Relaxed structures from a DFT study of Co substituting for Al at the Σ3 (112)[1-10] symmetric tilt grain boundary in CsCl-type RhAl

They can include metastable forms and reference structures, such as a clean host or a free molecule. Learned potentials proposed many of the starting structures, and made any amorphous part.

A slab (Al95CoRh96, net moment 2.7 μB), relaxed in r2SCAN with the first 24 atoms held:
192
Lattice="8.4246 5.159 0 -8.4246 5.159 0 0 0 41.01" pbc="T T F"
Rh -4.213 4.344 18.525
Rh 0 4.344 18.525
Rh 4.213 4.344 18.525
Rh 0 9.503 18.525
Al 0 1.785 18.557
Al -4.212 6.944 18.557
Al 0 6.944 18.557
Al 4.212 6.944 18.557
Rh -2.107 2.648 19.896
Rh 2.106 2.648 19.896
Al -6.319 5.22 19.896
Al -2.106 5.22 19.896
Al 2.106 5.22 19.896
Al 6.318 5.22 19.896
Rh -2.106 7.807 19.896
Rh 2.106 7.807 19.896
Al 0 1.784 21.236
Al -4.212 6.943 21.236
Al 0 6.943 21.236
Al 4.212 6.943 21.236
Rh -4.213 4.344 21.27
Rh 0 4.344 21.27
Rh 4.213 4.344 21.27
Rh 0 9.503 21.27
Al -4.216 3.418 6.513
Al -0.003 3.418 6.513
Al 4.209 3.418 6.513
Al -0.003 8.577 6.513
Rh -0.003 0.828 6.588
Rh -4.216 5.987 6.588
Rh -0.003 5.987 6.588
Rh 4.209 5.987 6.588
Al -2.11 1.67 7.526
Al 2.102 1.67 7.526
Al -2.11 6.829 7.526
Al 2.102 6.829 7.526
Rh -6.322 4.226 7.651
Rh -2.11 4.226 7.651
Rh 2.103 4.226 7.651
Rh 6.315 4.226 7.651
Rh -0.005 2.564 8.915
Al -4.217 5.149 8.858
Al -0.005 5.149 8.858
Al 4.207 5.149 8.858
Rh -4.218 7.723 8.915
Rh -0.005 7.723 8.915
Rh 4.207 7.723 8.915
Al -0.005 10.308 8.858
Al -2.111 3.436 10.038
Al 2.101 3.436 10.038
Al -2.111 8.595 10.038
Al 2.101 8.595 10.038
Rh -6.323 6.019 10.101
Rh -2.111 6.019 10.101
Rh 2.101 6.019 10.101
Rh 6.313 6.019 10.101
Al -0.004 1.718 11.295
Rh -4.217 4.297 11.304
Rh -0.005 4.297 11.304
Rh 4.207 4.297 11.304
Al -4.217 6.877 11.295
Al -0.004 6.877 11.295
Al 4.208 6.877 11.295
Rh -0.005 9.456 11.304
Rh -2.11 2.596 12.522
Rh 2.102 2.596 12.522
Al -6.322 5.168 12.501
Al -2.11 5.168 12.501
Al 2.102 5.168 12.501
Al 6.314 5.168 12.501
Rh -2.11 7.755 12.522
Rh 2.102 7.755 12.522
Rh -0.003 0.871 13.721
Al -4.216 3.458 13.721
Al -0.003 3.458 13.721
Al 4.209 3.458 13.721
Rh -4.216 6.03 13.721
Rh -0.003 6.03 13.721
Rh 4.209 6.03 13.721
Al -0.003 8.617 13.721
Al -2.109 1.74 14.948
Al 2.104 1.74 14.948
Rh -6.321 4.327 14.945
Rh -2.109 4.327 14.945
Rh 2.104 4.327 14.945
Rh 6.316 4.326 14.945
Al -2.109 6.899 14.948
Al 2.104 6.899 14.948
Rh -4.214 2.605 16.123
Rh -0.002 2.605 16.123
Rh 4.211 2.605 16.123
Rh -0.002 7.764 16.123
Al -0.002 0.031 16.169
Al -4.214 5.19 16.169
Al -0.002 5.19 16.169
Al 4.211 5.19 16.169
Al -2.107 3.475 17.414
Al 2.106 3.475 17.414
Rh -6.319 6.068 17.387
Rh -2.107 6.068 17.387
Rh 2.105 6.068 17.387
Rh 6.318 6.068 17.387
Al -2.107 8.634 17.413
Al 2.105 8.634 17.413
Al -2.107 3.475 22.379
Al 2.105 3.474 22.378
Rh -6.319 6.068 22.406
Rh -2.107 6.067 22.407
Rh 2.105 6.067 22.406
Rh 6.317 6.067 22.406
Al -2.107 8.633 22.377
Al 2.105 8.633 22.378
Al -0.002 0.031 23.625
Al -4.214 5.19 23.625
Al -0.003 5.19 23.626
Al 4.21 5.19 23.625
Rh -4.214 2.605 23.671
Rh -0.002 2.605 23.671
Rh 4.21 2.605 23.671
Rh -0.002 7.764 23.671
Al -2.109 1.739 24.841
Al 2.103 1.738 24.841
Rh 6.315 4.323 24.849
Al -2.109 6.897 24.843
Al 2.103 6.896 24.841
Rh -6.322 4.322 24.851
Rh -2.109 4.323 24.854
Rh 2.103 4.322 24.851
Rh -0.005 0.874 26.069
Al -4.217 3.458 26.076
Al -0.003 3.458 26.076
Al 4.209 3.458 26.075
Rh -4.216 6.032 26.07
Rh -0.005 6.032 26.07
Rh 4.208 6.033 26.069
Al -0.005 8.617 26.075
Rh -2.111 2.588 27.279
Rh 2.103 2.586 27.278
Al -6.325 5.167 27.283
Al -2.111 5.17 27.291
Al 2.102 5.167 27.283
Al 6.313 5.168 27.283
Rh 2.099 7.745 27.278
Rh -2.111 7.751 27.275
Al -0.005 1.722 28.51
Rh -4.226 4.304 28.487
Rh 0.001 4.303 28.487
Rh 4.209 4.311 28.486
Al -4.216 6.88 28.512
Al -0.008 6.88 28.511
Al 4.205 6.881 28.51
Rh -0.009 9.47 28.485
Al -2.113 3.432 29.713
Al 2.106 3.43 29.716
Rh -6.326 6.01 29.699
Rh -2.112 6.006 29.69
Rh 2.101 6.009 29.698
Rh 6.312 6.014 29.699
Al -2.113 8.581 29.731
Al 2.093 8.589 29.716
Rh -0.003 2.573 30.906
Rh 4.195 2.583 30.903
Rh 0.003 7.741 30.901
Rh 4.201 7.732 30.905
Al -4.206 5.164 30.974
Al -0.02 5.163 30.974
Al 4.206 5.155 30.972
Al 8.416 5.155 30.973
Al 2.102 1.71 32.149
Rh -6.322 4.286 32.09
Rh -2.113 4.262 32.089
Rh 2.096 4.286 32.09
Rh 6.31 4.296 32.102
Al 2.096 6.869 32.148
Al -2.113 1.706 32.154
Co -2.112 6.865 32.161
Rh 0.002 0.789 33.365
Rh -4.223 5.936 33.362
Rh 0.002 5.936 33.362
Rh 4.199 5.949 33.364
Al -4.216 3.389 33.471
Al -0.009 3.388 33.473
Al 4.212 3.384 33.46
Al -0.012 8.542 33.459
Rh -2.112 2.55 34.431
Rh 2.1 2.561 34.418
Rh -2.111 7.737 34.44
Rh 2.102 7.72 34.418
Al -6.317 5.141 34.489
Al -2.111 5.149 34.47
Al 2.095 5.14 34.489
Al 6.312 5.148 34.502

A slab (Al95CoRh96, net moment 2.4 μB), relaxed in r2SCAN with the first 24 atoms held:
192
Lattice="8.4246 5.159 0 -8.4246 5.159 0 0 0 41.01" pbc="T T F"
Rh -4.213 4.344 18.525
Rh 0 4.344 18.525
Rh 4.213 4.344 18.525
Rh 0 9.503 18.525
Al 0 1.785 18.557
Al -4.212 6.944 18.557
Al 0 6.944 18.557
Al 4.212 6.944 18.557
Rh -2.107 2.648 19.896
Rh 2.106 2.648 19.896
Al -6.319 5.22 19.896
Al -2.106 5.22 19.896
Al 2.106 5.22 19.896
Al 6.318 5.22 19.896
Rh -2.106 7.807 19.896
Rh 2.106 7.807 19.896
Al 0 1.784 21.236
Al -4.212 6.943 21.236
Al 0 6.943 21.236
Al 4.212 6.943 21.236
Rh -4.213 4.344 21.27
Rh 0 4.344 21.27
Rh 4.213 4.344 21.27
Rh 0 9.503 21.27
Co -4.22 3.369 6.426
Al -0.025 3.438 6.522
Al 4.206 3.408 6.505
Al 0.013 8.597 6.522
Rh -0.014 0.857 6.588
Rh 4.208 5.936 6.592
Rh -4.219 6.022 6.591
Rh 0.004 6.016 6.589
Al -2.133 1.687 7.532
Al 2.096 1.681 7.543
Al -2.109 6.84 7.542
Al 2.122 6.847 7.532
Rh -6.303 4.235 7.662
Rh -2.133 4.234 7.663
Rh 2.092 4.226 7.658
Rh 6.321 4.225 7.658
Rh -0.009 2.57 8.921
Al -4.219 5.141 8.85
Al 4.206 5.149 8.861
Al -0.02 5.15 8.851
Rh -4.218 7.729 8.925
Rh -0.004 7.728 8.921
Rh 4.206 7.721 8.925
Al 0.007 10.309 8.851
Al -2.118 3.438 10.042
Al 2.098 3.441 10.043
Al -2.111 8.599 10.043
Al 2.105 8.597 10.041
Rh -6.324 6.024 10.105
Rh -2.113 6.024 10.105
Rh 2.091 6.018 10.101
Rh 6.322 6.018 10.1
Al -0.006 1.72 11.297
Rh -4.218 4.307 11.313
Rh -0.009 4.299 11.306
Rh 4.206 4.303 11.309
Al -4.218 6.881 11.296
Al -0.006 6.879 11.297
Al 4.207 6.884 11.28
Rh -0.003 9.458 11.306
Rh -2.113 2.598 12.524
Rh 2.1 2.598 12.524
Al -6.323 5.171 12.504
Al -2.112 5.171 12.504
Al 2.1 5.171 12.5
Al 6.314 5.171 12.5
Rh -2.111 7.757 12.524
Rh 2.102 7.757 12.523
Rh -0.004 0.872 13.724
Al -4.217 3.461 13.72
Al -0.005 3.46 13.72
Al 4.208 3.461 13.722
Rh -4.217 6.034 13.726
Rh -0.004 6.032 13.723
Rh 4.208 6.034 13.72
Al -0.003 8.619 13.72
Al -2.109 1.742 14.948
Al 2.103 1.742 14.949
Rh -6.321 4.328 14.948
Rh -2.109 4.328 14.948
Rh 2.103 4.328 14.945
Rh 6.315 4.328 14.945
Al -2.109 6.901 14.949
Al 2.103 6.901 14.948
Rh -4.214 2.606 16.123
Rh -0.002 2.606 16.124
Rh 4.21 2.607 16.125
Rh -0.002 7.765 16.123
Al -0.002 0.033 16.169
Al -4.215 5.192 16.169
Al -0.002 5.191 16.169
Al 4.21 5.192 16.168
Al -2.107 3.476 17.414
Al 2.105 3.476 17.414
Rh -6.32 6.069 17.388
Rh -2.107 6.069 17.389
Rh 2.105 6.069 17.387
Rh 6.317 6.069 17.387
Al -2.107 8.635 17.413
Al 2.105 8.635 17.414
Al -2.107 3.475 22.377
Al 2.106 3.475 22.377
Rh -6.32 6.069 22.406
Rh -2.107 6.068 22.406
Rh 2.105 6.069 22.406
Rh 6.317 6.069 22.406
Al -2.107 8.634 22.377
Al 2.105 8.634 22.377
Al -0.002 0.033 23.625
Al -4.215 5.192 23.625
Al -0.002 5.192 23.625
Al 4.21 5.191 23.625
Rh -4.214 2.607 23.671
Rh -0.002 2.607 23.671
Rh 4.21 2.607 23.671
Rh -0.002 7.766 23.671
Al -2.109 1.741 24.841
Al 2.103 1.74 24.841
Al -2.109 6.899 24.841
Al 2.103 6.9 24.841
Rh -6.321 4.324 24.851
Rh -2.109 4.324 24.851
Rh 2.103 4.324 24.851
Rh 6.315 4.324 24.851
Rh -0.004 0.877 26.071
Al -4.216 3.462 26.075
Al -0.004 3.462 26.075
Al 4.208 3.462 26.075
Rh -4.216 6.036 26.071
Rh -0.004 6.036 26.071
Rh 4.208 6.036 26.071
Al -0.004 8.621 26.075
Rh -2.111 2.592 27.28
Rh 2.101 2.592 27.28
Al -6.324 5.172 27.282
Al -2.111 5.172 27.282
Al 2.101 5.172 27.282
Al 6.313 5.172 27.282
Rh -2.111 7.751 27.28
Rh 2.101 7.751 27.28
Al -0.006 1.727 28.509
Rh -4.219 4.314 28.489
Rh -0.006 4.314 28.489
Rh 4.206 4.314 28.489
Al -4.218 6.886 28.51
Al -0.006 6.886 28.51
Al 4.206 6.886 28.51
Rh -0.006 9.473 28.489
Al -2.113 3.436 29.714
Al 2.099 3.436 29.714
Rh -6.325 6.016 29.702
Rh -2.113 6.016 29.702
Rh 2.099 6.016 29.702
Rh 6.311 6.016 29.702
Al -2.113 8.595 29.714
Al 2.099 8.595 29.714
Rh -0.008 2.579 30.906
Rh 4.205 2.579 30.906
Rh -0.008 7.738 30.906
Rh 4.205 7.737 30.906
Al -4.22 5.155 30.972
Al -0.007 5.155 30.972
Al 4.205 5.155 30.972
Al 8.417 5.155 30.972
Rh -6.326 4.283 32.092
Rh -2.114 4.283 32.092
Rh 2.098 4.283 32.092
Rh 6.311 4.283 32.092
Al -2.114 1.709 32.151
Al 2.099 1.709 32.151
Al -2.114 6.868 32.151
Al 2.099 6.868 32.151
Rh -0.006 0.786 33.357
Rh -4.218 5.946 33.357
Rh -0.006 5.946 33.357
Rh 4.207 5.946 33.357
Al -4.219 3.39 33.482
Al -0.007 3.39 33.482
Al 4.206 3.39 33.482
Al -0.007 8.549 33.482
Rh -2.112 2.549 34.42
Rh 2.1 2.549 34.42
Rh -2.112 7.708 34.42
Rh 2.1 7.708 34.42
Al -6.324 5.138 34.494
Al -2.112 5.138 34.495
Al 2.1 5.138 34.494
Al 6.313 5.138 34.494
